Computed values

* cubic Rh (Fm3̄m, no. 225), triangular Rh_10 island on the (111) face, unreconstructed, monolayer-high, unfaulted stacking, 6×6 supercell, B-type step edges (triangular microfacets): PBEsol energy lowering due to structural relaxation 0.67 eV, average nearest-neighbor distance within the island 2.587 angstrom, average height above the clean terrace 2.09 angstrom